CH₃-saturated Si(111), one CH₃ per top Si, one impact of a neutral 50 eV Ar atom, incident along the normal, on a line that passes 1.03 Å from H 2.3 Å above the top and 1.30 Å from H 2.3 Å above the top, slab at 0 K, depths below the host's highest atom, negative above it / r2SCAN molecular dynamics (remark: the slab is thin for this impact; one trajectory, not a mean) / depth z of the projectile 327.4 fs into the simulation 3.99 Å